La2SnN2Se2 [I4/mmm] by RPA@r²SCAN → formation enthalpy -1.32 eV per atom
iron(III) oxide [#206] by AM05 (remark: doubtful: it includes the strain energy of another functional's geometry) → formation enthalpy -1.07 eV per atom [measured: Fe2O3 (R-3c): formation enthalpy = -198.5 kcal/mol (291 K)]
ZnSb2SeSCl2 [#8] by DFT-r2SCAN → formation enthalpy -0.60 eV per atom
CaPAsO6 [#149] by DFT-PBEsol → formation enthalpy -2.13 eV per atom
Ce2AgAuSn2 [P3m1] by DFT-HSE06 (remark: doubtful: it includes the strain energy of another functional's geometry) → formation enthalpy -1.06 eV per atom
Hf2Mo2TiO10 [#160] by DFT-r2SCAN → formation enthalpy -2.95 eV per atom
A15 V3Au by DFT-HSE06 → formation enthalpy -0.04 eV per atom
VWO5 [Cm] by GAM (remark: doubtful: it includes the strain energy of another functional's geometry) → formation enthalpy -1.78 eV per atom
HfPd6Sn [P4/mmm] by mBEEF → formation enthalpy -0.77 eV per atom
magnesium hexafluorotitanate [#163] by DFT-r2SCAN → formation enthalpy -3.77 eV per atom
CsCd4Bi3 [#123] by DFT-HSE06 (remark: doubtful: it includes the strain energy of another functional's geometry) → formation enthalpy -0.19 eV per atom
RaSr2Pb6As6 [#162] by DFT-r2SCAN → formation enthalpy -0.53 eV per atom
CuBGeS4 [I-4] by PET-MAD-S 1.6 (machine-learned potential) → formation enthalpy -0.48 eV per atom
Fe2NiAlC [#123] by DFT-HSE06 (remark: doubtful) → formation enthalpy -0.01 eV per atom
LiAgC2N2 [#166] by DFT-r2SCAN → formation enthalpy -0.08 eV per atom
Zr4AuIn3 [P4/mmm] by DFT-r2SCAN → formation enthalpy -0.47 eV per atom
In2Au2Sn [#156] by DFT-HSE06 (remark: doubtful: it includes the strain energy of another functional's geometry) → formation enthalpy -0.03 eV per atom
RuPdSi4 [#166] by DFT-HSE06 (remark: doubtful: it includes the strain energy of another functional's geometry) → formation enthalpy -0.33 eV per atom
LuScGa2O6 [#147] by mBEEF (remark: doubtful: it includes the strain energy of another functional's geometry) → formation enthalpy -2.98 eV per atom
TaNb2N3 [#155] by PET-MAD-S 1.6 (machine-learned potential) → formation enthalpy -1.37 eV per atom
ScPtNiGa [#186] by DFT-r2SCAN → formation enthalpy -0.87 eV per atom
SnGe [Amm2] by DFT-r2SCAN → formation enthalpy 0.28 eV per atom
Pb5Ge3O8 [#107] by DFT-r2SCAN → formation enthalpy -1.22 eV per atom
MgHg2Se3 [#164] by DFT-PBEsol → formation enthalpy -0.43 eV per atom